{"formula": "Cs2NaIrCl6", "sg": "Fm-3m", "case": "on the lattice of Cs2AgIrCl6", "xc": "r²SCAN", "average electron effective mass [m_0]": 0.71}
{"formula": "Sr₃As₂O₈", "sg": "#166", "xc": "r²SCAN", "average electron effective mass [m_0]": 0.42}
{"formula": "BaHfSb2O8", "sg": "C2/m", "case": "on the lattice of BaHfAs2O8", "xc": "LDA", "average electron effective mass [m_0]": 0.46}
{"formula": "Cs₂NaLi₂Br₅", "sg": "#1", "xc": "r²SCAN", "average electron effective mass [m_0]": 0.39}
{"formula": "Cd₆S₂Se₃Te", "sg": "#8", "xc": "r²SCAN", "average electron effective mass [m_0]": 0.11}
{"formula": "C₅Cl₃MnO₅Sn", "sg": "#14", "case": "+2% biaxial (001) strain at constant perpendicular cell length", "xc": "rVV10", "average electron effective mass [m_0]": 1.86}
{"formula": "PbSrPBr", "sg": "#160", "xc": "r2SCAN+rVV10", "average electron effective mass [m_0]": 0.27}
{"formula": "Rb₂CaMgSb₂", "sg": "#115", "case": "+0.5% uniaxial strain parallel to [001]", "xc": "HSE", "average electron effective mass [m_0]": 0.17}
{"formula": "C₇H₃ClN₂O₂", "sg": "#2", "case": "4.5 GPa", "xc": "LDA", "average electron effective mass [m_0]": 4.27}
{"formula": "B6As5Sb", "sg": "Cm", "case": "+2% biaxial strain in the (001) plane, other dimensions held", "xc": "SCAN+rVV10", "average electron effective mass [m_0]": 0.29}
{"formula": "PbHg₂S₃", "sg": "#156", "xc": "GLLB-SC", "average electron effective mass [m_0]": 0.19}
{"formula": "CdZn5STe3Se2", "sg": "Pm", "case": "on the lattice of MgZn5STe3Se2", "xc": "GLLB-SC", "average electron effective mass [m_0]": 0.11}